Simulation summary

According to r²SCAN, WRuIr6 in P4/mmm has an interband ε2 (3 eV) of 26 and an interband ε2 (5 eV) of 10.

According to r²SCAN, KInAs2O7 in P-1 has a bulk modulus of 38 GPa.

At the r²SCAN + spin-orbit coupling level, Bi3NbO7 in C2221 shows a valence spin splitting of 0.00 meV, a conduction spin splitting of 11 meV and a conduction spin splitting coefficient α of 0.32 eV Å.

According to r²SCAN, SrY2GeN4 in Cmcm has a volume of 15 Å³/atom.

At the r²SCAN level, ordered Sc2Mg0.5Zn0.5Ga in R-3m shows a states at the Fermi level per eV per atom of its element (Sc 3d) of 1.10, a states at the Fermi level per eV per atom of its element (Zn 3d) of 0.023, a states at the Fermi level per eV per atom of its element (Ga 4s) of 0.009 and a states at the Fermi level per eV per atom of its element (Ga 4p) of 0.062.

At the r²SCAN level, Pd6PtGa in P4/mmm shows an interband ε2 (3 eV) of 11 and an interband ε2 (5 eV) of 5.5.

According to r²SCAN+U, Cr2(PO4)I in P21/c has a hole mass (at 4° from a) of 10 m_e and a hole mass (along b) of 21 m_e.

According to r²SCAN, ZnInGa in C2/m has an interband ε2 (0.5 eV) of 110, an interband ε2 (0.75 eV) of 123, an interband ε2 (1 eV) of 84, an interband ε2 (1.25 eV) of 70, an interband ε2 (1.5 eV) of 57 and an interband ε2 (2 eV) of 30.

According to r²SCAN, KNa2H3 in P-3m1 has an electron effective mass of 0.54 m_e.

At the r²SCAN level, Pd2InBi in Pbcm shows an absorption of a small sphere in water (400 to 700 nm) of 19 μm²/μm³ and an absorption of a small sphere in water (700 to 1350 nm) of 3.8 μm²/μm³.

According to r²SCAN+rVV10, NaCd2InTe4 in I-42m has a field gradient Vzz (Na) of 0.33 ×10²¹ V/m², a field gradient's asymmetry (Na) of 0.00, a quadrupole coupling size (Na) of 0.835 MHz, a highest NQR line (Na) of 0.418 MHz, a field gradient Vzz (Cd) of 2.44 ×10²¹ V/m² and a field gradient's asymmetry (Cd) of 0.00.

According to r²SCAN+rVV10, Cs2OsO2Cl4 in I4/mmm has a volume of 27 Å³/atom.